First-principles data

amorphous InGaZnO4, Zn atom (bonded to 6 O at 1.95 to 2.27 Å), defect-free, quenched sample 7 by LAK on r²SCAN geometries (remark: such values missed their lab check; a learned potential made the glass) => C_Q(⁶⁷Zn) -19.3 MHz
a-In–Ga–Zn–O with cation ratio In:Ga:Zn = 1:1:2, Zn atom (bonded to 4 O; 2.87 Å from the defect) at interstitial H (charge -1; as H on metal; nearest metals Zn at 1.7 Å, Zn at 1.8 Å, Ga at 2.2 Å, Zn at 2.9 Å and Zn at 3.1 Å) by r2SCAN (remark: such values missed their lab check; a learned potential made the glass; usually not the lowest form at this charge; includes a lasting rearrangement of the glass; the sign means little, as η is near 1) => C_Q(⁶⁷Zn) -21.8 MHz, asymmetry parameter of the nuclear quadrupole interaction 0.99
amorphous In-Zn oxide (In:Zn = 1:3), Zn atom (bonded to 4 O; 3.44 Å from the defect) at interstitial H (charge +1; as a hydroxyl; nearest metals Zn at 2.5 Å, Zn at 2.5 Å, Zn at 2.5 Å, Zn at 2.6 Å and Zn at 2.7 Å) by LAK on r²SCAN geometries (remark: such values missed their lab check; a learned potential made the glass) => C_Q(⁶⁷Zn) 24.4 MHz